Relaxed structures from a DFT study of these cases:
- bis(ethylcyclopentadienyl)ruthenium adsorbed on a full inhibitor layer of aniline (bound by aniline → C6H6N* + H*; 1.4 per nm²) on dried amorphous SiO2, with strained, exposed Si and 1.4 free OH per nm²
- the reaction Ru(EtCp)2 → RuC14H17* + H* (Ru(EtCp)2 = bis(ethylcyclopentadienyl)ruthenium) at a full inhibitor layer of aniline (bound by aniline → C6H6N* + H*; 1.4 per nm²) on dried amorphous SiO2, with strained, exposed Si and 1.4 free OH per nm²
- the reaction [C6H5N]H* + Ru(EtCp)2 → [C6H5N]Ru(EtCp)* + EtCpH (Ru(EtCp)2 = bis(ethylcyclopentadienyl)ruthenium) at a full inhibitor layer of aniline (bound by aniline → C6H6N* + H*; 1.4 per nm²) on dried amorphous SiO2, with strained, exposed Si and 1.4 free OH per nm²
- bis(ethylcyclopentadienyl)ruthenium adsorbed on a full inhibitor layer of aniline (bound by aniline → C6H6N* + H*; 1.4 per nm²), less one molecule per cell, on dried amorphous SiO2, with strained, exposed Si and 1.4 free OH per nm²
- the reaction Ru(EtCp)2 → RuC14H17* + H* (Ru(EtCp)2 = bis(ethylcyclopentadienyl)ruthenium) at a full inhibitor layer of aniline (bound by aniline → C6H6N* + H*; 1.4 per nm²), less one molecule per cell, on dried amorphous SiO2, with strained, exposed Si and 1.4 free OH per nm²
- the reaction [C6H5N]H* + Ru(EtCp)2 → [C6H5N]Ru(EtCp)* + EtCpH (Ru(EtCp)2 = bis(ethylcyclopentadienyl)ruthenium) at a full inhibitor layer of aniline (bound by aniline → C6H6N* + H*; 1.4 per nm²), less one molecule per cell, on dried amorphous SiO2, with strained, exposed Si and 1.4 free OH per nm²

They can include metastable forms and reference structures, such as a clean host or a free molecule. Learned potentials proposed many of the starting structures, and made any amorphous part.

A slab (C26H40N2O58RuSi29), relaxed in r2SCAN+rVV10 with the first 34 atoms held:
156
Lattice="12.0481 0 0 -0.1842 12.0409 0 0 0 30" pbc="T T F"
H 6.495 8.504 6
H 1.397 2.37 6.221
H 5.891 4.253 6.189
H 11.44 11.547 6.236
O 0.269 11.591 6.618
O 0.771 2.226 6.933
O 8.161 3.645 7.092
H 10.633 4.226 7.212
Si 6.606 3.958 7.436
Si 6.571 8.685 7.449
Si 0.771 0.764 7.654
O 7.192 10.182 7.744
H 2.94 4.14 7.884
Si 9.444 3.98 8.027
O 5.941 2.668 8.148
O 7.549 7.546 8.092
O 5.076 8.57 8.086
O 2.237 0.405 8.21
O 6.488 5.182 8.481
O 9.145 0.083 8.704
O 11.695 0.874 8.784
O 9.067 5.368 8.81
O 3.884 10.753 8.875
O 9.703 2.679 8.951
Si 7.654 6.183 8.968
Si 7.948 10.878 9.001
Si 3.326 0.06 9.346
Si 10.2 1.178 9.301
Si 4.285 9.267 9.312
O 8.806 9.659 9.647
O 2.968 8.441 9.835
O 6.863 11.426 10.101
O 5.329 9.28 10.562
O 2.308 11.819 10.685
Si 3.041 4.3 9.314
O 3.099 5.897 9.421
O 4.476 1.156 9.656
Si 5.369 2.504 9.665
O 4.386 3.73 10.001
O 1.801 3.617 10.103
O 7.337 6.402 10.549
Si 2.867 7.008 10.536
O 6.543 2.612 10.786
O 10.356 1.111 10.905
O 1.392 6.726 11.158
Si 9.162 9.488 11.227
O 11.757 3.283 11.542
O 10.624 10.066 11.521
Si 1.328 3.313 11.62
O 4.111 7.034 11.588
O 9.048 3.199 11.736
O 9.013 7.959 11.697
Si 7.077 11.503 11.717
Si 10.46 2.391 11.899
Si 4.959 8.398 11.92
Si 7.624 2.441 11.982
Si 7.679 7.08 11.975
Si 1.986 0.285 12.125
O 7.969 0.865 12.051
O 8.096 10.325 12.105
O 1.987 1.923 12.159
O 0.288 11.849 12.334
O 6.397 7.949 12.502
O 1.77 4.569 12.587
Si 1.173 6.098 12.637
O 5.803 11.399 12.715
Si 11.366 10.666 12.822
O 4.003 9.256 12.895
O 8.018 6.058 13.197
O 11.72 6.003 13.252
O 2.688 11.579 13.251
O 10.692 1.917 13.419
O 0.136 9.403 13.411
O 7.13 2.831 13.475
O 1.875 7.232 13.575
O 10.343 11.353 13.884
Si 3.32 10.266 13.971
H 5.553 4.992 14.303
Si 1.074 8.452 14.324
H 0.694 2.456 14.361
Si 5.87 11.394 14.376
Si 10.263 0.806 14.514
H 7.332 9.661 14.5
H 3.103 2.849 14.674
H 3.132 5.284 14.708
Si 8.469 6.489 14.699
O 8.42 8.122 14.689
O 6.169 0.859 14.934
O 8.715 1.061 14.865
Si 7.354 1.956 14.853
Si 11.522 6.184 14.88
O 2.229 9.449 14.87
O 7.112 10.518 14.896
O 4.48 10.795 14.942
O 9.949 6.014 15.149
C 1.202 2.033 15.217
C 5.199 5.525 15.18
O 0.058 7.656 15.326
C 2.563 2.25 15.399
C 3.842 5.691 15.413
H 8.846 8.565 15.442
H 0.313 4.178 15.626
O 0.345 5.135 15.738
N 7.507 5.746 15.924
N 11.147 1.032 15.961
H 7.409 3.902 15.964
H 9.101 10.651 15.978
C 0.476 1.245 16.119
O 7.302 2.939 16.118
C 6.118 5.999 16.114
C 3.231 1.71 16.489
H 4.291 1.881 16.623
C 3.387 6.34 16.555
H 2.323 6.441 16.729
H 11.703 10.371 16.706
H 10.729 0.589 16.776
H 8.005 5.81 16.808
C 9.492 10.035 16.771
C 1.158 0.697 17.213
C 10.857 9.888 17.171
C 5.668 6.651 17.26
C 2.513 0.935 17.393
H 6.767 11.441 17.42
C 4.307 6.823 17.476
H 7.617 9.09 17.56
C 8.692 9.193 17.617
H 0.613 0.075 17.913
H 6.499 1.036 17.902
H 1.603 9.667 17.93
H 6.39 7.008 17.988
H 5.128 11.776 17.986
C 6.181 12.019 18.138
H 3.013 0.496 18.25
H 8.863 1.381 18.271
C 10.919 8.965 18.26
H 3.967 7.329 18.372
H 0.403 7.521 18.376
C 9.577 8.541 18.533
Ru 9.655 10.7 18.822
C 0.104 8.43 18.914
C 1.275 9.404 18.938
C 9.152 0.724 19.081
H 11.333 1.165 19.33
H 9.291 7.845 19.309
H 2.129 8.967 19.458
H 0.996 10.326 19.455
C 10.464 0.601 19.634
C 6.621 11.707 19.563
H 6.347 10.681 19.829
C 8.092 11.88 19.787
H 11.904 8.116 19.932
H 6.267 0.316 20.264
C 10.228 11.679 20.687
C 8.88 11.212 20.78
H 11.054 11.372 21.311
H 8.51 10.476 21.479

A slab (C26H40N2O58RuSi29), relaxed in r2SCAN+rVV10 with the first 34 atoms held:
156
Lattice="12.0481 0 0 -0.1842 12.0409 0 0 0 30" pbc="T T F"
H 6.495 8.504 6
H 1.397 2.37 6.221
H 5.891 4.253 6.189
H 11.44 11.547 6.236
O 0.269 11.591 6.618
O 0.771 2.226 6.933
O 8.161 3.645 7.092
H 10.633 4.226 7.212
Si 6.606 3.958 7.436
Si 6.571 8.685 7.449
Si 0.771 0.764 7.654
O 7.192 10.182 7.744
H 2.94 4.14 7.884
Si 9.444 3.98 8.027
O 5.941 2.668 8.148
O 7.549 7.546 8.092
O 5.076 8.57 8.086
O 2.237 0.405 8.21
O 6.488 5.182 8.481
O 9.145 0.083 8.704
O 11.695 0.874 8.784
O 9.067 5.368 8.81
O 3.884 10.753 8.875
O 9.703 2.679 8.951
Si 7.654 6.183 8.968
Si 7.948 10.878 9.001
Si 3.326 0.06 9.346
Si 10.2 1.178 9.301
Si 4.285 9.267 9.312
O 8.806 9.659 9.647
O 2.968 8.441 9.835
O 6.863 11.426 10.101
O 5.329 9.28 10.562
O 2.308 11.819 10.685
Si 3.033 4.3 9.316
O 3.091 5.897 9.423
O 4.475 1.157 9.659
Si 5.363 2.508 9.659
O 4.38 3.73 9.999
O 1.8 3.612 10.114
O 7.333 6.406 10.544
Si 2.867 7.009 10.54
O 6.546 2.627 10.766
O 10.366 1.115 10.905
O 1.395 6.729 11.166
Si 9.17 9.489 11.227
O 10.633 10.066 11.525
Si 1.335 3.316 11.637
O 11.765 3.277 11.566
O 4.116 7.035 11.586
O 9.054 3.212 11.721
O 9.015 7.96 11.692
Si 7.092 11.509 11.717
Si 10.459 2.395 11.902
Si 7.63 2.452 11.95
Si 4.967 8.395 11.92
O 7.982 0.88 12.01
Si 7.683 7.074 11.972
Si 1.995 0.283 12.128
O 8.115 10.338 12.108
O 1.996 1.923 12.176
O 0.297 11.849 12.351
O 6.405 7.951 12.501
O 1.775 4.575 12.595
Si 1.177 6.105 12.648
Si 11.379 10.656 12.83
O 5.85 11.419 12.762
O 4.021 9.264 12.894
O 8.012 6.04 13.179
O 11.72 6.023 13.247
O 2.709 11.584 13.25
O 10.654 1.917 13.429
O 7.117 2.827 13.439
O 0.152 9.399 13.415
O 1.891 7.235 13.58
O 10.357 11.343 13.9
Si 3.331 10.263 13.969
H 0.815 1.9 14.262
Si 1.086 8.447 14.337
H 5.501 4.835 14.364
Si 5.863 11.438 14.416
Si 10.232 0.793 14.509
Si 8.43 6.539 14.681
O 8.441 8.149 14.731
H 7.691 8.764 14.7
O 8.643 0.954 14.785
Si 7.354 1.976 14.819
H 3.113 2.572 14.797
H 3.077 5.129 14.776
Si 11.494 6.202 14.874
O 2.243 9.452 14.87
O 4.49 10.791 14.948
O 6.131 0.915 14.964
O 7.048 10.485 14.999
O 9.916 6.075 15.115
C 5.15 5.441 15.192
C 1.148 1.89 15.29
O 0.072 7.653 15.332
H 7.856 10.919 15.296
C 3.793 5.613 15.426
C 2.449 2.27 15.599
H 0.232 4.162 15.577
O 0.285 5.114 15.719
H 9.978 9.827 15.831
H 7.477 3.947 15.907
N 7.467 5.751 15.887
N 11.009 1.074 15.999
O 7.447 2.971 16.062
C 6.073 6.017 16.062
C 0.264 1.473 16.293
C 3.345 6.366 16.506
H 2.283 6.464 16.69
H 10.52 0.689 16.807
H 7.951 5.836 16.777
C 2.897 2.26 16.913
C 10.188 9.656 16.874
H 7.681 0.491 17.13
H 3.91 2.562 17.149
C 5.631 6.79 17.134
H -0.086 10.963 17.28
C 4.27 6.963 17.352
H 8.661 8.125 17.43
H 6.181 9.969 17.405
C 0.721 1.47 17.619
C 11.241 10.243 17.636
C 9.512 8.723 17.716
H 6.356 7.247 17.799
H 4.772 12.004 17.793
C 2.02 1.858 17.915
C 7.984 0.171 18.112
H 3.869 10.53 18.124
H 3.935 7.562 18.192
H 0.05 1.144 18.408
C 6.015 10.337 18.42
C 4.712 11.139 18.457
H 9.596 1.635 18.64
Ru 9.311 10.698 18.594
C 9.001 0.776 18.913
H 2.351 1.843 18.948
C 11.213 9.672 18.943
C 7.188 11.156 18.859
C 10.141 8.724 19.003
H 5.934 9.457 19.067
H 4.503 11.504 19.465
H 11.889 9.916 19.748
H 10.27 6.858 19.992
H 8.706 7.637 20.12
C 9.783 7.829 20.148
C 7.838 11.12 20.134
C 9.029 0.093 20.167
H 7.6 10.432 20.933
H 9.684 0.315 20.996
C 10.181 8.374 21.514
H 11.263 8.48 21.597
H 9.736 9.357 21.681
H 9.853 7.705 22.31

A slab (C26H40N2O58RuSi29), relaxed in r2SCAN+rVV10 with the first 34 atoms held:
156
Lattice="12.0481 0 0 -0.1842 12.0409 0 0 0 30" pbc="T T F"
H 6.495 8.504 6
H 1.397 2.37 6.221
H 5.891 4.253 6.189
H 11.44 11.547 6.236
O 0.269 11.591 6.618
O 0.771 2.226 6.933
O 8.161 3.645 7.092
H 10.633 4.226 7.212
Si 6.606 3.958 7.436
Si 6.571 8.685 7.449
Si 0.771 0.764 7.654
O 7.192 10.182 7.744
H 2.94 4.14 7.884
Si 9.444 3.98 8.027
O 5.941 2.668 8.148
O 7.549 7.546 8.092
O 5.076 8.57 8.086
O 2.237 0.405 8.21
O 6.488 5.182 8.481
O 9.145 0.083 8.704
O 11.695 0.874 8.784
O 9.067 5.368 8.81
O 3.884 10.753 8.875
O 9.703 2.679 8.951
Si 7.654 6.183 8.968
Si 7.948 10.878 9.001
Si 3.326 0.06 9.346
Si 10.2 1.178 9.301
Si 4.285 9.267 9.312
O 8.806 9.659 9.647
O 2.968 8.441 9.835
O 6.863 11.426 10.101
O 5.329 9.28 10.562
O 2.308 11.819 10.685
Si 3.041 4.301 9.314
O 3.099 5.898 9.421
O 4.476 1.156 9.657
Si 5.369 2.504 9.664
O 4.385 3.73 10.001
O 1.8 3.62 10.103
Si 2.867 7.008 10.537
O 7.338 6.402 10.55
O 6.542 2.613 10.786
O 10.355 1.111 10.905
O 1.392 6.726 11.16
Si 9.163 9.489 11.227
O 11.756 3.284 11.54
O 10.625 10.067 11.52
Si 1.327 3.314 11.619
O 4.111 7.035 11.589
O 9.047 3.201 11.733
O 9.013 7.961 11.699
Si 7.077 11.504 11.717
Si 10.459 2.392 11.898
Si 4.958 8.399 11.921
Si 7.624 2.443 11.982
Si 7.679 7.081 11.976
Si 1.986 0.286 12.125
O 7.967 0.867 12.052
O 8.097 10.327 12.104
O 1.987 1.925 12.156
O 0.288 11.85 12.334
O 6.397 7.95 12.503
O 1.768 4.57 12.589
Si 1.172 6.099 12.639
O 5.804 11.397 12.715
Si 11.366 10.668 12.822
O 4.003 9.257 12.896
O 8.018 6.061 13.199
O 11.719 6.005 13.254
O 2.688 11.58 13.25
O 10.691 1.918 13.417
O 0.136 9.404 13.411
O 7.132 2.834 13.475
O 1.873 7.233 13.578
O 10.343 11.353 13.884
Si 3.32 10.268 13.971
H 0.693 2.457 14.346
H 5.548 4.97 14.319
Si 1.073 8.454 14.325
Si 5.87 11.395 14.376
Si 10.264 0.808 14.513
H 7.326 9.657 14.512
H 3.102 2.856 14.653
H 3.127 5.279 14.719
Si 8.467 6.489 14.703
O 8.413 8.122 14.703
O 6.169 0.861 14.93
O 8.716 1.061 14.864
Si 7.356 1.956 14.852
Si 11.522 6.187 14.882
O 2.229 9.451 14.871
O 7.112 10.52 14.898
O 4.48 10.797 14.942
C 1.203 2.04 15.205
C 5.196 5.517 15.188
O 9.948 6.017 15.151
O 0.055 7.661 15.327
C 2.565 2.261 15.383
C 3.839 5.693 15.418
H 8.851 8.562 15.45
H 0.321 4.184 15.625
O 0.346 5.14 15.742
N 7.506 5.741 15.926
N 11.152 1.037 15.956
H 7.412 3.901 15.967
H 9.099 10.634 15.971
C 0.48 1.256 16.112
O 7.305 2.936 16.119
C 6.117 6.003 16.113
C 3.235 1.729 16.475
C 3.388 6.363 16.549
H 4.295 1.903 16.606
H 2.325 6.47 16.723
H 11.704 10.387 16.704
H 10.74 0.584 16.771
H 8.003 5.804 16.81
C 9.494 10.042 16.781
C 1.166 0.714 17.207
C 5.671 6.677 17.248
C 10.861 9.915 17.186
C 2.52 0.957 17.384
H 6.721 11.42 17.419
C 4.31 6.857 17.462
H 7.624 9.121 17.609
C 8.698 9.227 17.658
H 0.624 0.095 17.911
H 6.455 1.027 17.854
H 1.609 9.719 17.941
H 6.394 7.045 17.969
H 5.094 11.766 18.007
C 6.148 12.019 18.13
H 3.022 0.526 18.243
H 8.814 1.407 18.156
H 3.973 7.379 18.349
C 10.928 9.031 18.307
H 0.408 7.588 18.466
C 9.587 8.614 18.598
Ru 9.659 10.776 18.803
C 9.126 0.792 18.989
C 0.116 8.517 18.974
C 1.291 9.486 18.96
H 11.305 1.275 19.182
H 9.304 7.951 19.403
C 10.45 0.712 19.524
H 2.148 9.06 19.484
H 1.021 10.423 19.453
C 6.62 11.761 19.555
C 8.092 11.963 19.746
H 6.365 10.742 19.863
H 11.92 8.237 20.003
H 6.27 0.387 20.243
C 10.248 11.831 20.615
C 8.909 11.346 20.75
H 11.09 11.557 21.232
H 8.563 10.63 21.481

A slab (C12H22N2O58Si29), relaxed in r2SCAN+rVV10 with the first 34 atoms held:
123
Lattice="12.0481 0 0 -0.1842 12.0409 0 0 0 27.5" pbc="T T F"
H 6.495 8.504 6
H 1.397 2.37 6.221
H 5.891 4.253 6.189
H 11.44 11.547 6.235
O 0.269 11.591 6.618
O 0.771 2.226 6.933
O 8.161 3.645 7.092
H 10.633 4.226 7.212
Si 6.606 3.958 7.436
Si 6.571 8.685 7.449
Si 0.771 0.764 7.654
O 7.192 10.182 7.743
H 2.94 4.14 7.884
Si 9.444 3.98 8.027
O 5.941 2.668 8.148
O 7.549 7.546 8.092
O 5.076 8.57 8.086
O 2.237 0.405 8.21
O 6.488 5.182 8.481
O 9.145 0.083 8.704
O 11.695 0.874 8.784
O 9.067 5.368 8.81
O 3.884 10.753 8.875
O 9.703 2.679 8.951
Si 7.654 6.183 8.968
Si 7.948 10.878 9
Si 3.326 0.06 9.347
Si 10.2 1.178 9.301
Si 4.285 9.267 9.312
O 8.806 9.659 9.647
O 2.968 8.441 9.835
O 6.863 11.426 10.101
O 5.329 9.28 10.562
O 2.308 11.819 10.685
Si 3.032 4.293 9.318
O 3.079 5.89 9.424
O 4.474 1.158 9.659
Si 5.366 2.507 9.661
O 4.383 3.732 9.999
O 1.803 3.596 10.115
O 7.342 6.408 10.55
Si 2.866 7.007 10.537
O 6.552 2.627 10.765
O 10.355 1.108 10.904
O 1.394 6.735 11.168
Si 9.166 9.499 11.228
O 10.621 10.085 11.54
Si 1.328 3.303 11.636
O 11.758 3.271 11.557
O 4.119 7.029 11.579
O 9.02 7.97 11.7
Si 7.075 11.504 11.721
O 9.051 3.197 11.757
Si 10.46 2.379 11.912
Si 4.961 8.395 11.918
O 7.961 0.874 12.03
Si 7.616 2.447 11.971
Si 7.683 7.091 11.972
Si 1.998 0.276 12.129
O 8.104 10.334 12.108
O 1.989 1.915 12.187
O 0.302 11.837 12.353
O 6.401 7.955 12.502
O 1.769 4.568 12.588
Si 1.174 6.095 12.64
O 5.824 11.389 12.745
Si 11.372 10.664 12.847
O 3.999 9.249 12.886
O 11.714 6.008 13.243
O 8.022 6.079 13.2
O 2.71 11.581 13.254
O 10.698 1.882 13.422
O 7.074 2.837 13.445
O 0.127 9.382 13.417
O 1.876 7.217 13.591
O 10.378 11.34 13.948
Si 3.332 10.258 13.97
H 0.896 1.535 14.317
Si 1.078 8.442 14.331
H 5.543 4.806 14.353
Si 5.882 11.401 14.411
Si 10.208 0.798 14.522
H 3.111 5.057 14.733
Si 8.467 6.514 14.7
O 8.431 8.158 14.724
H 7.333 9.677 14.684
O 8.647 1.052 14.784
Si 7.306 1.973 14.828
O 6.115 0.883 14.942
H 3.162 2.308 14.872
Si 11.522 6.173 14.871
O 2.23 9.448 14.861
O 4.494 10.766 14.947
O 7.141 10.581 14.975
C 5.171 5.423 15.165
O 9.945 6.043 15.152
H 9.154 8.608 15.172
C 1.152 1.749 15.344
O 0.049 7.649 15.329
C 3.808 5.57 15.381
H 0.297 4.143 15.567
C 2.43 2.193 15.664
O 0.329 5.097 15.707
H 7.412 3.93 15.923
N 7.472 5.778 15.893
N 10.952 1.12 16.028
C 6.071 6.032 16.035
O 7.326 2.966 16.082
C 0.185 1.57 16.341
C 3.336 6.33 16.445
H 2.271 6.407 16.62
H 10.318 1.132 16.814
H 7.931 5.848 16.796
C 2.768 2.489 16.977
C 5.604 6.816 17.087
H 3.762 2.842 17.22
C 4.238 6.964 17.289
C 0.532 1.872 17.663
H 6.314 7.302 17.749
C 1.807 2.325 17.97
H 3.882 7.571 18.112
H 11.843 1.745 18.449
H 2.05 2.554 19

A slab (C26H40N2O58RuSi29), relaxed in r2SCAN+rVV10 with the first 34 atoms held:
156
Lattice="12.0481 0 0 -0.1842 12.0409 0 0 0 30" pbc="T T F"
H 6.495 8.504 6
H 1.397 2.37 6.221
H 5.891 4.253 6.189
H 11.44 11.547 6.235
O 0.269 11.591 6.618
O 0.771 2.226 6.933
O 8.161 3.645 7.092
H 10.633 4.226 7.212
Si 6.606 3.958 7.436
Si 6.571 8.685 7.449
Si 0.771 0.764 7.654
O 7.192 10.182 7.744
H 2.94 4.14 7.884
Si 9.444 3.98 8.027
O 5.941 2.668 8.148
O 7.549 7.546 8.092
O 5.076 8.57 8.086
O 2.237 0.405 8.21
O 6.488 5.182 8.481
O 9.145 0.083 8.704
O 11.695 0.874 8.784
O 9.067 5.368 8.81
O 3.884 10.753 8.875
O 9.703 2.679 8.951
Si 7.654 6.183 8.968
Si 7.948 10.878 9.001
Si 3.326 0.06 9.346
Si 10.2 1.178 9.301
Si 4.285 9.267 9.312
O 8.806 9.659 9.647
O 2.968 8.441 9.835
O 6.863 11.426 10.101
O 5.329 9.28 10.562
O 2.308 11.819 10.685
Si 2.955 4.296 9.347
O 2.831 5.875 9.593
O 4.462 1.179 9.665
Si 5.343 2.541 9.663
O 4.354 3.774 9.973
O 1.772 3.508 10.136
O 7.271 6.465 10.505
Si 2.799 7.063 10.663
O 6.513 2.682 10.798
O 10.389 1.09 10.897
Si 9.21 9.461 11.219
O 1.415 6.968 11.511
O 10.702 9.968 11.527
O 11.708 3.31 11.618
O 4.137 7.043 11.601
Si 1.282 3.336 11.677
O 8.984 7.943 11.715
Si 7.137 11.504 11.702
O 9.061 3.182 11.792
O 7.995 0.893 11.932
Si 10.457 2.343 11.916
Si 7.627 7.081 11.944
Si 4.977 8.41 11.913
Si 7.611 2.45 11.969
O 8.211 10.378 12.102
Si 2.052 0.29 12.151
O 1.881 1.917 12.238
O 6.413 8.006 12.523
O 0.461 11.624 12.478
O 1.73 4.641 12.561
O 4.008 9.311 12.814
O 5.943 11.389 12.783
Si 1.173 6.157 12.917
Si 11.469 10.46 12.867
O 7.801 5.893 13.019
O 2.955 11.77 13.215
O 10.757 1.725 13.389
O 7.122 2.74 13.487
O 11.73 5.993 13.547
O 0.113 9.136 13.461
H 5.671 4.811 13.669
H 3.421 3.861 13.844
Si 3.454 10.374 13.894
O 10.45 11.165 13.945
O 1.855 7.15 14.027
H 11.608 2.936 14.269
Si 6.02 11.322 14.436
Si 10.275 0.616 14.49
Si 8.353 6.024 14.542
O 8.683 0.807 14.621
C 5.176 4.775 14.629
Si 1.169 8.551 14.56
H 8.09 10.563 14.616
C 3.899 4.241 14.733
O 9.604 5.014 14.659
O 2.292 9.687 14.735
Si 7.434 1.842 14.822
O 11.971 3.674 14.778
Si 11.219 5.102 14.843
O 8.849 7.552 14.817
H 1.131 0.294 14.896
O 7.21 10.326 14.93
O 4.638 10.687 14.936
O 6.229 0.786 15.037
H 8.167 8.222 14.957
N 7.202 5.579 15.75
C 5.838 5.206 15.775
H 3.359 0.512 15.927
C 1.223 0.666 15.91
N 10.854 0.949 16.049
H 2.244 3.749 16.015
H 7.61 3.731 15.998
C 3.237 4.177 15.952
O 0.513 8.468 16.009
O 7.73 2.766 16.098
H 11.866 7.858 16.305
C 2.476 0.778 16.494
C 0.079 1.033 16.618
H 10.134 1.33 16.649
C 11.458 5.515 16.632
H 9.977 9.189 16.58
H 7.516 5.895 16.663
C 5.175 5.153 17.005
C 3.885 4.649 17.087
H 1.403 6.412 17.116
H 9.606 4.362 17.213
C 10.53 4.833 17.517
C 0.525 5.888 17.46
C 9.97 8.832 17.598
C 2.612 1.248 17.795
H 7.986 7.82 17.762
C 0.217 1.509 17.924
H 5.692 5.474 17.903
H 3.392 4.596 18.052
H 3.595 1.343 18.239
Ru 10.756 6.874 18.221
C 8.926 8.086 18.222
H -0.11 9.544 18.372
C 1.473 1.613 18.504
H 11.381 1.806 18.478
C 11.01 9.026 18.555
C 11.076 4.812 18.831
C 0.295 5.474 18.805
H 2.787 6.801 18.978
H 7.952 5.397 19.408
H 1.558 1.986 19.519
H 6.72 6.666 19.485
C 9.315 7.804 19.572
H 10.613 4.376 19.706
H 1.552 7.768 19.774
C 10.607 8.391 19.767
C 2.143 6.854 19.857
H 1.851 4.727 20.025
C 1.236 5.633 19.958
C 7.478 6.134 20.063
C 8.51 7.103 20.621
H 2.784 6.933 20.736
H 11.174 8.355 20.686
H 6.965 5.6 20.863
H 0.654 5.672 20.884
H 8 7.858 21.232
H 9.195 6.58 21.295

A slab (C12H22N2O58Si29), relaxed in r2SCAN+rVV10 with the first 34 atoms held:
123
Lattice="12.0481 0 0 -0.1842 12.0409 0 0 0 27.5" pbc="T T F"
H 6.495 8.504 6
H 1.397 2.37 6.221
H 5.891 4.253 6.189
H 11.44 11.547 6.235
O 0.269 11.591 6.618
O 0.771 2.226 6.933
O 8.161 3.645 7.092
H 10.633 4.226 7.212
Si 6.606 3.958 7.436
Si 6.571 8.685 7.449
Si 0.771 0.764 7.654
O 7.192 10.182 7.743
H 2.94 4.14 7.884
Si 9.444 3.98 8.027
O 5.941 2.668 8.148
O 7.549 7.546 8.092
O 5.076 8.57 8.086
O 2.237 0.405 8.21
O 6.488 5.182 8.481
O 9.145 0.083 8.704
O 11.695 0.874 8.784
O 9.067 5.368 8.81
O 3.884 10.753 8.875
O 9.703 2.679 8.951
Si 7.654 6.183 8.968
Si 7.948 10.878 9
Si 3.326 0.06 9.347
Si 10.2 1.178 9.301
Si 4.285 9.267 9.312
O 8.806 9.659 9.647
O 2.968 8.441 9.835
O 6.863 11.426 10.101
O 5.329 9.28 10.562
O 2.308 11.819 10.685
Si 3.028 4.294 9.319
O 3.073 5.891 9.427
O 4.474 1.159 9.66
Si 5.363 2.51 9.66
O 4.382 3.735 9.998
O 1.805 3.59 10.118
O 7.338 6.407 10.547
Si 2.861 7.009 10.541
O 6.544 2.631 10.769
O 10.363 1.112 10.904
O 1.392 6.74 11.174
Si 9.156 9.496 11.235
Si 1.332 3.306 11.643
O 11.762 3.273 11.563
O 4.115 7.032 11.582
O 10.611 10.081 11.552
O 9.055 3.211 11.728
O 9.006 7.97 11.707
Si 7.077 11.518 11.713
Si 10.459 2.39 11.902
Si 4.963 8.393 11.918
O 7.98 0.882 12.006
Si 7.628 2.455 11.956
Si 7.679 7.075 11.979
Si 1.993 0.276 12.128
O 8.097 10.345 12.116
O 1.988 1.914 12.195
O 0.296 11.837 12.35
O 6.399 7.949 12.505
O 1.77 4.572 12.589
Si 1.174 6.099 12.649
O 5.822 11.443 12.739
Si 11.383 10.65 12.85
O 4.013 9.261 12.888
O 8.006 6.048 13.192
O 11.713 6.027 13.24
O 2.702 11.579 13.257
O 10.661 1.902 13.423
O 7.119 2.824 13.447
O 0.162 9.382 13.403
O 1.893 7.214 13.595
Si 3.326 10.254 13.971
O 10.399 11.34 13.958
H 5.547 4.82 14.283
Si 1.087 8.433 14.338
H 0.922 1.405 14.368
Si 5.847 11.437 14.397
Si 10.22 0.798 14.516
H 3.113 5.009 14.681
Si 8.418 6.521 14.706
O 8.625 0.92 14.756
Si 7.345 1.954 14.82
O 8.418 8.129 14.815
H 7.644 8.712 14.789
H 7.935 10.826 14.841
O 6.108 0.912 14.948
H 3.184 2.188 14.942
Si 11.486 6.197 14.867
O 2.241 9.44 14.87
O 7.042 10.478 14.946
O 4.489 10.777 14.947
C 5.169 5.362 15.144
O 9.912 6.062 15.117
O 0.062 7.649 15.333
C 1.15 1.692 15.384
C 3.804 5.476 15.37
H 0.168 4.152 15.602
C 2.422 2.141 15.712
O 0.275 5.103 15.706
H 7.508 3.91 15.923
N 7.466 5.696 15.894
N 10.914 1.161 16.029
O 7.488 2.932 16.071
C 6.063 5.908 16.062
C 0.147 1.61 16.356
C 3.321 6.145 16.49
H 2.255 6.199 16.665
H 10.261 1.208 16.798
H 7.935 5.809 16.789
C 2.72 2.529 17.012
C 5.585 6.594 17.176
H 3.709 2.891 17.261
C 4.217 6.713 17.385
C 0.452 2.004 17.664
H 6.288 7.027 17.88
C 1.723 2.459 17.98
H 3.855 7.248 18.255
H 11.734 1.95 18.43
H 1.935 2.766 18.997
